Simulation summary

Compound; System; Functional; Remark; Result
fcc Ir(111)/hcp Ru(0001)/fcc Ir(111) junction with 4 atomic layers of Ru; layer sequence from the bottom, maximum strain of 0.4%, close-packed rows unrotated, leads aligned with each other; r2SCAN meta-GGA; an idealized interface; "net Bader charge per area of the lower Ir -1.8 e/nm²; net Bader charge per area of the Ru 3.7 e/nm²; net Bader charge per area of the upper Ir -1.8 e/nm²"
the fcc Ir(111) / 7 atomic planes of bcc Ta(110) / fcc Ir(111) junction; listed from the bottom up, matched at 6:5:6 surface cells, strained by up to 0.9%, each crystal's close-packed rows turned from the last one's by 19° then 19°, the two leads twinned; r2SCAN meta-GGA; an idealized interface; "net Bader charge per area of the lower Ir -6.7 e/nm²; net Bader charge per area of the Ta 13.4 e/nm²; net Bader charge per area of the upper Ir -6.7 e/nm²"
fcc Ir(111) / ≈10 Å melt-quenched a-Ti₂ON / fcc Ir(111); lowest in energy of 3 small cells sampled, bottom-to-top listing, close-packed rows in parallel, both electrodes aligned; r2SCAN meta-GGA; a learned potential made the glass; "net Bader charge per area of the lower Ir -6.1 e/nm²; net Bader charge per area of the Ti2ON 12.2 e/nm²; net Bader charge per area of the upper Ir -6.1 e/nm²"
fcc Ir(111) / 4 atomic planes of Mo2N (fcc metal with ordered N in half of its octahedral holes)(001) / fcc Ir(111) junction; layers given from bottom to top, coincidence supercell of 17:6:17 surface cells, strain ≤ 2.1%, close-packed directions rotated by 4° then 4° from one crystal to the next, both leads in the same orientation; r2SCAN meta-GGA; "an idealized interface; a layer is distorted or partly rebuilt; a lower structure may exist"; "net Bader charge per area of the lower Ir -4.2 e/nm²; net Bader charge per area of the Mo2N 8.2 e/nm²; net Bader charge per area of the upper Ir -4.0 e/nm²"
fcc Ir(111) / 7 atomic planes of Ta-terminated WC-type TaN(0001) / fcc Ir(111) junction; bottom/middle/top, surface cell ratio 16:13:16, ε_max = 1.8%, in-plane rotation of close-packed rows between adjacent crystals 14° (lower interface), 14° (upper interface), twin-related leads; r2SCAN meta-GGA; an idealized interface; "net Bader charge per area of the lower Ir -7.2 e/nm²; net Bader charge per area of the TaN 14.3 e/nm²; net Bader charge per area of the upper Ir -7.2 e/nm²"
Ir/TiN/Ir sandwich with fcc (111) metal and a 4-plane B1 TiN(001) interlayer; layers given from bottom to top, coincidence supercell of 16:11:16 surface cells, strain ≤ 2.4%, close-packed directions rotated by 4° then 4° from one crystal to the next, both leads in the same orientation; r2SCAN meta-GGA; "an idealized interface; a lower structure may exist"; "net Bader charge per area of the lower Ir -2.5 e/nm²; net Bader charge per area of the TiN 5.0 e/nm²; net Bader charge per area of the upper Ir -2.5 e/nm²"
the fcc Ir(111) / C11b MoSi2(110) junction; listed from the bottom up, matched at 3:1 surface cells, strained by up to 2.2%, close-packed rows parallel; r2SCAN meta-GGA; an idealized interface; "net Bader charge per area of the lower Ir -7.2 e/nm²; net Bader charge per area of the upper MoSi2 7.2 e/nm²"
junction of (111)-oriented fcc iridium with (001)-oriented B20-phase CoSi; stack given from the bottom upwards, 15:5 matched surface cells, coherency strain up to 1%, azimuthal misorientation 3° between successive crystals' close-packed rows; r2SCAN meta-GGA; an idealized interface; "net Bader charge per area of the lower Ir -4.6 e/nm²; net Bader charge per area of the upper CoSi 4.6 e/nm²"
fcc Ir/fcc Al (111) interface; bottom-to-top order, ≤1.9% strain, close-packed directions aligned; r2SCAN meta-GGA; an idealized interface; "net Bader charge per area of the lower Ir -18.8 e/nm²; net Bader charge per area of the upper Al 18.8 e/nm²"